[r²SCAN+rVV10 with HSE06 band edges] hexagonal BN, Ru replacing B, under the most favourable growth conditions for the dopant, Δμ_Ru = 0 eV and Δμ_B = -1.77 eV relative to the elemental phases (remark: not converged with the cell's size; the defect may not keep this charge in a larger cell; an unsure finite-size correction; not checked against measurements): formation energy with Fermi level at valence band top (charge +3) = 4.76 eV
[r²SCAN with HSE06 band edges] ZnInGaO₄ [No. 160], interstitial Mn atom, at the chemical-potential limit giving the lowest formation energy, Δμ(Mn) = -0.93 eV (elemental reference) (remark: a lower state may be missing; an unsure finite-size correction; the guest may have taken a host atom's site; not checked against measurements): formation energy with Fermi level at valence band top (charge +4) = -5.33 eV, formation energy with Fermi level at valence band top (charge +3) = -4.88 eV, formation energy with Fermi level in mid gap = -0.34 eV
[r²SCAN+rVV10 with HSE06 band edges] ordered In₀.₇₅Al₀.₂₅As [No. 215], interstitial C atom, ordered alloy, under the most favorable growth conditions for the defect, Δμ_C = 0 eV relative to the elemental phase (remark: a lower state may be missing; the defect may not keep this charge in a larger cell; not checked against measurements): formation energy with Fermi level at valence band top (charge +3) = 4.69 eV
[r²SCAN+rVV10 with HSE06 band edges] zincblende InAs [No. 216], Y replacing In, under the most favourable growth conditions for the dopant, Δμ_Y = -3.67 eV and Δμ_In = -0.72 eV relative to the elemental phases (remark: not checked against measurements): formation energy with Fermi level at valence band top (charge 0) = 1.70 eV, formation energy with Fermi level in mid gap = 1.70 eV
[HSE06] ordered Hf₀.₅Zr₀.₅O₂ [No. 2], N replacing O, ordered alloy, Wyckoff 2i, site environment 1 Hf + 2 Zr + 1 O, d_avg = 2.20 Å, all Δμ = 0 vs. the pure elements (remark: an unsure finite-size correction; not checked against measurements): formation energy with Fermi level at valence band top (charge +5) = -1.86 eV
[r²SCAN with HSE06 band edges] zincblende BP [No. 216], Ge replacing P, under the most favourable growth conditions for the dopant, Δμ_Ge = 0 eV and Δμ_P = -0.7 eV relative to the elemental phases (remark: not checked against measurements): formation energy with Fermi level at valence band top (charge 0) = 1.99 eV, formation energy with Fermi level at valence band top (charge -1) = 2.24 eV, formation energy with Fermi level in mid gap = 1.26 eV
[r²SCAN with HSE06 band edges] bromellite (BeO), Si replacing O, under the most favourable growth conditions for the dopant, Δμ_Si = 0 eV and Δμ_O = -5.95 eV relative to the elemental phases (remark: not checked against measurements): formation energy with Fermi level at valence band top (charge +1) = 4.54 eV, formation energy with Fermi level at valence band top (charge 0) = 9.50 eV, formation energy with Fermi level at valence band top (charge -1) = 15.39 eV, formation energy with Fermi level at valence band top (charge -2) = 22.11 eV
[r²SCAN with HSE06 band edges] beta-Si₃N₄, interstitial Ti atom, at the chemical-potential limit giving the lowest formation energy, Δμ(Ti) = -1.67 eV (elemental reference) (remark: a lower state may be missing; the defect may not keep this charge in a larger cell; an unsure finite-size correction; not checked against measurements): formation energy with Fermi level at valence band top (charge +4) = -0.77 eV
[r²SCAN+rVV10 with HSE06 band edges] 2H-MoTe₂, In replacing Mo, under the most favourable growth conditions for the dopant, Δμ_In = -1.02 eV and Δμ_Mo = -0.88 eV relative to the elemental phases (remark: not checked against measurements): formation energy with Fermi level at valence band top (charge 0) = 3.16 eV, formation energy with Fermi level at valence band top (charge -1) = 3.73 eV, formation energy with Fermi level at valence band top (charge -2) = 4.72 eV, formation energy with Fermi level at valence band top (charge -3) = 6.11 eV, formation energy with Fermi level in mid gap = 3.13 eV
[r²SCAN+rVV10 with HSE06 band edges] Ge4Se3S [P-1], F on Se's site, an ordered alloy, on the 2i site with 3 Ge neighbours at a mean 2.57 Å, in the growth that favours it most, with chemical potentials relative to the elements of -3.34 eV for F and -0.48 eV for Se (remark: not checked against measurements): formation energy with Fermi level at valence band top (charge +1) = 0.62 eV, formation energy with Fermi level at valence band top (charge 0) = 1.62 eV, formation energy with Fermi level at valence band top (charge -1) = 2.29 eV, formation energy with Fermi level in mid gap = 1.34 eV
[HSE06] zincblende GaSb [No. 216], interstitial B atom, Δμ_i = 0 for all elements, relative to the elemental phases (remark: an unsure finite-size correction; a lower state may be missing; not checked against measurements): formation energy with Fermi level at valence band top (charge -1) = 4.50 eV
[r²SCAN with HSE06 band edges] B-Ta₂O₅, Cd replacing Ta, under the most favourable growth conditions for the dopant, Δμ_Cd = -2.02 eV and Δμ_Ta = -8.07 eV relative to the elemental phases (remark: not checked against measurements): formation energy with Fermi level at valence band top (charge +3) = 2.51 eV, formation energy with Fermi level at valence band top (charge +2) = 3.27 eV, formation energy with Fermi level at valence band top (charge +1) = 4.10 eV, formation energy with Fermi level at valence band top (charge 0) = 5.78 eV, formation energy with Fermi level at valence band top (charge -1) = 7.39 eV, formation energy with Fermi level at valence band top (charge -3) = 9.84 eV